First-principles data

## the gas-phase reaction Cd(NMe2) → Cd + NMe2
a collision-limit estimate on CCSD(T)//PBE0-D3(BJ) results
remark: not checked against measurements; a large T1 diagnostic; at the collision or kT/h limit
log10 of an upper bound on the high-pressure rate constant in s⁻¹ (200 °C): 13.0
log10 of an upper bound on the high-pressure rate constant in s⁻¹ (300 °C): 13.1

## GaN(0001) surface with 3/4 ML OH and 1/4 ML H2O atop Ga, after substitution of F for 1.0 OH per nm², 1.05 nm² cell
HSE06//r2SCAN+rVV10 results
remark: the polar slab has an unscreened field; the starting surface has a lower form
highest occupied level of the slab's upper half (relative to vacuum): -7.31 eV
lowest unoccupied level of the slab's upper half (relative to vacuum): -3.10 eV